DFT results

| Formula | Space group | System | Method | d(Ga–O) of the most stretched bond at shear strain γ = 14% [Å] |
|---|---|---|---|---|
| gallium oxide (Ga2O3) | C2/m | isostructural with β-Ga2O3, a > c > b, 104° between a and c, shear plane (100), shear direction [010], remaining stresses relaxed | r²SCAN | 2.154 |